DFT-HSE06 predicts that MgCu2GeSeTe3 (space group Cm) (with the lattice vectors of MgCu2SiSeTe3) has a theoretical smallest direct gap of 1.093 eV.